Crystal & Case & Functional & Remark & Result \\
\hline
5-layer stack of InSe in AbbA CaaC BccB CaaC AbbA stacking & stacking written from the bottom layer up, anion sites capitalized & optB86b-vdW & not checked against measurements; sensitive to the choice of valence shells & spacing between the facing atomic planes of layers 1 and 2 (from the bottom) 3.015 Å; spacing between the facing atomic planes of layers 2 and 3 (from the bottom) 3.012 Å; spacing between the facing atomic planes of layers 3 and 4 (from the bottom) 3.012 Å; spacing between the facing atomic planes of layers 4 and 5 (from the bottom) 3.015 Å \\
a 4-layer stack of GaSe in AbbA BccB CbbC BaaB stacking & sites lettered from the bottom, anions in capitals & optB86b-vdW & not checked against measurements; sensitive to the choice of valence shells & spacing between the facing atomic planes of layers 1 and 2 (from the bottom) 3.207 Å; spacing between the facing atomic planes of layers 2 and 3 (from the bottom) 3.242 Å; spacing between the facing atomic planes of layers 3 and 4 (from the bottom) 3.206 Å \\